LAK on r²SCAN geometries gives an O atom (bonded to 1 In, 1 Ga and 1 Zn; 3.14 Å from the defect) at an O vacancy (charge 0; the missing O was bonded to 1 In, 1 Ga and 1 Zn; nearest metals Ga at 1.6 Å, In at 2.4 Å, Zn at 2.5 Å, Zn at 2.8 Å and In at 3.0 Å) in InGaZnO4 quenched into the amorphous state at 270 K ps⁻¹ (remark: such values missed their lab check; a learned potential made the glass; it may ionize in a larger cell) a ¹⁷O quadrupolar coupling constant C_Q of 3.66 MHz.